First-principles data

| crystal | symmetry | system | theory | remark | result |
|---|---|---|---|---|---|
| θ-aluminium oxide | C2/m, monoclinic | vacant Al site (Va_Al), Al site, CN = 4 (O), d_avg = 1.77 Å, M = 1 μB (q = -2), 0 μB (q = -3) | DD-r2SCAN | an unsure charge correction | total mass-weighted distortion ΔQ (-2/-3) 1.56 amu^½ Å; largest single-atom relaxation between charge states -2 and -3 0.16 angstrom |
| aluminum nitride (AlN) | - | Pt substituting for Al (Pt_Al), charge -2, spin 1/2, about C1 symmetry, nucleus: N with 3 Al at 1.81 to 1.85 Å and 1 Pt at 2.17 Å, 2.17 Å from the atom with the most spin | r2SCAN on HSE06 geometries | - | ¹⁴N nuclear quadrupole coupling constant 2.10 MHz; integrated spin magnetization in the atom's Voronoi volume 0.110 electrons |
| hexagonal molybdenum monocarbide (MoC) | P6̄m2, hexagonal | Si diffusion via vacancies, on the Mo sublattice, in a pair with one Mo vacancy | r2SCAN | this method missed its lab check | activation energy of diffusion at a fixed vacancy concentration 1.90 eV |
| interstitial H near the h-BN/monolayer MoS₂ interface | - | 3.6 Å into the h-BN from interface 2, bonded to 1 N at charge +1, bonded to 2 B at charge -1 | HSE06+D3(BJ) | one site in one model; one charge is only metastable; includes a wider rearrangement of the stack; not converged with the cell's size; this method missed its lab check; includes rebonding | mass-weighted distortion ΔQ (+1/-1) 38.3 amu^½ Å |